compound; space group; method; formation energy [eV atom⁻¹]
CaCoNiSn2; I-4m2; DFT (PBEsol); -0.3